[r2SCAN+rVV10] methylated amorphous SiO₂ with 2.8 × 10¹⁴ Si-CH₃/cm² and 1.4 × 10¹⁴ OH/cm² (SiOCH model), reaction O-H* + Si2Cl6 → O-Si(SiCl3)Cl2* + HCl, 1.45 nm² cell (remark: this method missed its lab check on barriers; one patch of a glass that a learned potential made; the slab may have a lower form): activation barrier relative to the adsorbed state = 0.83 eV, transition-state level, with the zero of energy at the separated reactants = 0.29 eV
[r2SCAN+rVV10] H-terminated Si(111) with one H per top-layer Si atom, etch step (*Si)GeHF2 → *SiF + GeHF(g) (GeHF leaving), 1.15 nm² cell (remark: this method missed its lab check on barriers): activation energy = 1.30 eV